Computed values

LiTi2Ta6Nb10C15S6 in P31m; DFT (r2SCAN); elongation of the equilibrium shape 1; flatness of the equilibrium shape 6.71; share of the equilibrium shape on its main form of face 78 %; mean surface energy of the equilibrium shape 0.62 J/m²; formation energy of a 5 nm particle -0.753 eV per atom; sphericity of the equilibrium shape 0.53
Sc2Zr2GeS8 in C2/m; DFT (r2SCAN); elongation of the equilibrium shape 1.03; flatness of the equilibrium shape 6.04; share of the equilibrium shape on its main form of face 75 %; mean surface energy of the equilibrium shape 0.18 J/m²; formation energy of a 5 nm particle -1.618 eV per atom; sphericity of the equilibrium shape 0.55
orthorhombic inverse perovskite Sr₃SiO; r2SCAN+rVV10; elongation of the equilibrium shape 1.01; flatness of the equilibrium shape 1.04; share of the equilibrium shape on its main form of face 59 %; mean surface energy of the equilibrium shape 0.80 J/m²; formation energy of a 5 nm particle -1.362 eV per atom; sphericity of the equilibrium shape 0.91
NaSc7Ta4WC9F6 in P1; DFT (r2SCAN); elongation of the equilibrium shape 1.01; flatness of the equilibrium shape 3.95; share of the equilibrium shape on its main form of face 62 %; mean surface energy of the equilibrium shape 0.70 J/m²; formation energy of a 5 nm particle -1.680 eV per atom; sphericity of the equilibrium shape 0.64
Ag1 Ba1 F6 in R3̄m, No. 166; DFT (r2SCAN); elongation of the equilibrium shape 2.03; flatness of the equilibrium shape 1; share of the equilibrium shape on its main form of face 74 %; mean surface energy of the equilibrium shape 0.22 J/m²; formation energy of a 5 nm particle -2.213 eV per atom; sphericity of the equilibrium shape 0.85
Hg7 N6 Ti10 in P6₃/mmc, No. 194; DFT (r2SCAN); elongation of the equilibrium shape 1; flatness of the equilibrium shape 1.68; share of the equilibrium shape on its main form of face 38 %; mean surface energy of the equilibrium shape 1.35 J/m²; formation energy of a 5 nm particle -0.952 eV per atom; sphericity of the equilibrium shape 0.88
Cd1 Ni4 O5 in P4/nmm, No. 129; r2SCAN+U; elongation of the equilibrium shape 1
Ge5 N21 Ti24 in P3m1, No. 156; DFT (r2SCAN); elongation of the equilibrium shape 1; flatness of the equilibrium shape 2.25; share of the equilibrium shape on its main form of face 50 %; mean surface energy of the equilibrium shape 1.64 J/m²; formation energy of a 5 nm particle -1.529 eV per atom; sphericity of the equilibrium shape 0.81
As3 O6 Sb1 in P4₃32, No. 212; r2SCAN+rVV10; elongation of the equilibrium shape 1; flatness of the equilibrium shape 1
N3 O1 Ti3 in I4̄3m, No. 217; DFT (r2SCAN); elongation of the equilibrium shape 1; flatness of the equilibrium shape 1; share of the equilibrium shape on its main form of face 75 %; mean surface energy of the equilibrium shape 1.16 J/m²; formation energy of a 5 nm particle -1.970 eV per atom; sphericity of the equilibrium shape 0.88
NiAs-type AlAs in P6₃/mmc, No. 194; r2SCAN+rVV10 (remark: with most of the surface rearranged); elongation of the equilibrium shape 1.19; flatness of the equilibrium shape 1; share of the equilibrium shape on its main form of face 80 %; mean surface energy of the equilibrium shape 0.71 J/m²; formation energy of a 5 nm particle -0.218 eV per atom; sphericity of the equilibrium shape 0.93
Hf3NbO in Pm-3m; DFT (r2SCAN); elongation of the equilibrium shape 1; flatness of the equilibrium shape 1; share of the equilibrium shape on its main form of face 34 %; mean surface energy of the equilibrium shape 2.00 J/m²; formation energy of a 5 nm particle -0.813 eV per atom; sphericity of the equilibrium shape 0.96
Li7Be4Mo9Si14N36 in Cm; r2SCAN+rVV10; elongation of the equilibrium shape 1.01; flatness of the equilibrium shape 4.12; share of the equilibrium shape on its main form of face 69 %; mean surface energy of the equilibrium shape 1.41 J/m²; formation energy of a 5 nm particle -1.017 eV per atom; sphericity of the equilibrium shape 0.66
N1 O1 Ti4 in I4₁md, No. 109; r2SCAN+rVV10; elongation of the equilibrium shape 1; flatness of the equilibrium shape 1.15; share of the equilibrium shape on its main form of face 62 %; mean surface energy of the equilibrium shape 2.33 J/m²; formation energy of a 5 nm particle -1.521 eV per atom; sphericity of the equilibrium shape 0.93
Cs2CuTaSe4 in P2/c; r2SCAN+rVV10; elongation of the equilibrium shape 2.14; flatness of the equilibrium shape 1.32; share of the equilibrium shape on its main form of face 42 %; mean surface energy of the equilibrium shape 0.27 J/m²; formation energy of a 5 nm particle -1.077 eV per atom; sphericity of the equilibrium shape 0.82
C3 Ta2 Zr1 in Immm, No. 71; r2SCAN+rVV10; elongation of the equilibrium shape 1; flatness of the equilibrium shape 1.01; mean surface energy of the equilibrium shape 2.02 J/m²; formation energy of a 5 nm particle -0.624 eV per atom; sphericity of the equilibrium shape 0.81
Cu1 O1 Ti3 in Cmcm, No. 63; DFT (r2SCAN); elongation of the equilibrium shape 1.07; flatness of the equilibrium shape 1.05; share of the equilibrium shape on its main form of face 33 %; mean surface energy of the equilibrium shape 2.05 J/m²; formation energy of a 5 nm particle -1.037 eV per atom; sphericity of the equilibrium shape 0.95
Mn1 O5 Re1 in C2/c, No. 15; DFT (r2SCAN); elongation of the equilibrium shape 2.43; flatness of the equilibrium shape 1.39; share of the equilibrium shape on its main form of face 69 %; mean surface energy of the equilibrium shape 0.24 J/m²; formation energy of a 5 nm particle -1.721 eV per atom; sphericity of the equilibrium shape 0.75
C4 Hf2 Pb2 Sn1 Zr4 in P3m1, No. 156; DFT (r2SCAN); elongation of the equilibrium shape 1; flatness of the equilibrium shape 2.64; share of the equilibrium shape on its main form of face 59 %; mean surface energy of the equilibrium shape 0.97 J/m²; formation energy of a 5 nm particle -0.647 eV per atom; sphericity of the equilibrium shape 0.74
zincblende AlP; r2SCAN+rVV10; elongation of the equilibrium shape 1; flatness of the equilibrium shape 1; share of the equilibrium shape on its main form of face 99 %; mean surface energy of the equilibrium shape 1.17 J/m²; formation energy of a 5 nm particle -0.531 eV per atom; sphericity of the equilibrium shape 0.91
C2 Sn1 Ta2 Zr1 in R3̄m, No. 166; DFT (r2SCAN); elongation of the equilibrium shape 1; flatness of the equilibrium shape 4.31; share of the equilibrium shape on its main form of face 70 %; mean surface energy of the equilibrium shape 0.88 J/m²; formation energy of a 5 nm particle -0.496 eV per atom; sphericity of the equilibrium shape 0.63
B1 N2 Zr4 in Cmcm, No. 63; DFT (r2SCAN); elongation of the equilibrium shape 1.05; flatness of the equilibrium shape 1.03; share of the equilibrium shape on its main form of face 38 %; mean surface energy of the equilibrium shape 2.02 J/m²; formation energy of a 5 nm particle -1.108 eV per atom; sphericity of the equilibrium shape 0.92
La2 O1 Te2 in Pmmn, No. 59; DFT (r2SCAN); elongation of the equilibrium shape 1.09; flatness of the equilibrium shape 2.21; share of the equilibrium shape on its main form of face 49 %; mean surface energy of the equilibrium shape 0.46 J/m²; formation energy of a 5 nm particle -2.446 eV per atom; sphericity of the equilibrium shape 0.82
Sb1 Si2 Te1 Zr2 in P4/nmm, No. 129; DFT (r2SCAN); elongation of the equilibrium shape 1; flatness of the equilibrium shape 13.87; share of the equilibrium shape on its main form of face 88 %; mean surface energy of the equilibrium shape 0.20 J/m²; sphericity of the equilibrium shape 0.37